[r2SCAN+rVV10] PuZn2Tl2Te4 (space group C2/m, #12): formation energy per atom = -0.6 eV per atom
[r2SCAN+rVV10] HfRa2Se4 (space group I4/mmm, #139): average Bader volume per Ra atom = 32.6 Å³, average Bader volume per Hf atom = 12.8 Å³, average Bader volume per Se atom = 36.4 Å³
[r2SCAN+rVV10] AlHgNaCl4 (space group P21/m, #11): effective mass of holes in the b direction = 1.2 m_0
[r²SCAN] SrPu4O12 (space group C2/m): splitting between the top valence band and the next same-spin band = 0.02 eV
[r²SCAN] NaY3F10 (space group Fm-3m): minimum Y–F interatomic distance = 2.19 angstrom, minimum Na–F interatomic distance = 2.71 angstrom
[r²SCAN] Sc4AsSe2S (space group P2/m): C44 = 72.5 GPa, C55 = 72.5 GPa, C66 = 55.7 GPa, C15 = -22.6 GPa, C25 = 22.9 GPa, C35 = 0.1 GPa
[r2SCAN+rVV10 shifted to the HSE06 gap] Mg4RbAsP2 (space group P4/mmm, #123): refractive index n (λ → ∞) = 2.54, high-frequency dielectric constant = 6.46, index of refraction n for 589 nm light = 2.80, double refraction at long wavelengths = 0.035, birefringence at 589 nm = 0.056, direct optical absorption onset E_onset at 1 μm⁻¹ = 2.37 eV
[HSE06] GaAuCu2Te4 (space group I-42m, #121): calculated band gap = 0.0 eV
[r²SCAN] ScZnTlF6 (space group Imma, #74): Tl 6s electron count per atom (filled states) = 1.9, VBM-referenced center of mass of the occupied Tl 6s partial DOS = -2.35 eV, Tl 6p electron count per atom (filled states) = 0.3, VBM-referenced center of mass of the occupied Tl 6p partial DOS = -2.68 eV, Zn 3d electron count per atom (filled states) = 10, VBM-referenced center of mass of the occupied Zn 3d partial DOS = -2.77 eV
[r²SCAN] Cu5Ni5Sr2 (space group Pmmm, #47): intraband plasma frequency = 3.15 eV, Fermi-surface rms average of v_F = 3.60 ×10⁵ m/s, ρ_0 × λ = 19.3 ×10⁻¹⁶ Ω m², minimum unscreened plasma frequency = 2.53 eV, largest intraband plasma frequency = 3.79 eV, ρλ product along the best axis = 15.2 ×10⁻¹⁶ Ω m²
[r²SCAN] GaAs3O9 (space group Cc): effective mass of holes normal to the (100) plane = 2.3 m_0, effective mass of holes in the b direction = 17 m_0, hole effective mass along the c axis = 17 m_0
[r²SCAN] Sc6BiSe4 (space group Cmcm, #63): calculated band gap = 0.0 eV